First-principles data

At the CCSD(T)//ωB97X-D3(BJ) level, the gas-phase reaction HCl + cyclo[NHSiH2NHSiH2] → NH2SiH2NHSiH2Cl (second reactant: a molecular model of a silazane ring of two Si; surface modeled: silicon nitride) (remark: not checked against measurements; a structure keeps a stray imaginary mode) shows a 298 K reaction enthalpy of -130.2 kJ/mol.
At the ωB97M-V//ωB97X-D3(BJ) level, the gas-phase ligand exchange Ru(C2H5)Cp(CO)2 + AlI3 → RuCpI(CO)2 + Al(C2H5)I2 (remark: not checked against measurements) shows a 298 K reaction enthalpy of -12.6 kJ/mol, a reaction Gibbs energy ΔrG at 100 °C and 1 bar of -20.1 kJ/mol, a reaction Gibbs energy ΔrG at 200 °C and 1 bar of -21.7 kJ/mol, a reaction Gibbs energy ΔrG at 300 °C and 1 bar of -23.3 kJ/mol and a reaction Gibbs energy ΔrG at 400 °C and 1 bar of -24.8 kJ/mol.
According to CCSD(T)//ωB97X-D3(BJ), the vapor-phase conversion of TaF5 and Si2H6 into TaHF4 and SiH3SiH2F by exchange of ligands (remark: not checked against measurements) has a 298 K reaction enthalpy of 54.8 kJ/mol.
According to PBE0-D3(BJ)//ωB97X-D3(BJ), the gas-phase ligand exchange InF3 + SiH3N(CH3)2 → In(N(CH3)2)F2 + SiH3F (remark: not checked against measurements) has a 298 K reaction enthalpy of -47.6 kJ/mol.
According to PW6B95-D3(BJ)//ωB97X-D3(BJ), the gas-phase protolysis WCl5 + (CH3)2NNH2 → W(CH3N(CH3)NH)Cl4 + HCl (remark: the same calculation in ωB97M-V missed its lab check on transition metals' reaction enthalpies; strong spin-orbit coupling is left out) has a 298 K reaction enthalpy of -57.9 kJ/mol.
According to RPBE//PBE0-D3(BJ), the gas-phase reaction Rh(EtCp)(chd) → Rh(cyclo[CH2CHCHCHCHCH]) + EtCpH (EtCpH: 1-ethylcyclopentadiene, chd: 1,3-cyclohexadiene) (remark: not checked against measurements; a ground state's spin is unsure) has a ΔH_298K of reaction of 264.5 kJ/mol.
According to ωB97M(2)//PBE0-D3(BJ), the gas-phase reaction Ta(NtBu)(NEt2)3 → Ta(NtBu)H(NEt2)2 + EtN=CHMe (remark: not checked against measurements) has a ΔH_298K for the reaction of 166.4 kJ/mol.
At the ωB97M(2)//PBE0-D3(BJ) level, the gas-phase reaction Al(CH3CH(CH2)CH3)2Cp → Al(CH3CH(CH2)CH3)Cp + CH3CH(CH2)CH3 (remark: not checked against measurements) shows a ΔH_298K of reaction of 314.6 kJ/mol.